Q: What does DFT-r2SCAN give for NpO8P2Rb [P-3, trigonal]?
A: The site-resolved magnetic moment (Np) is 1.85 μB.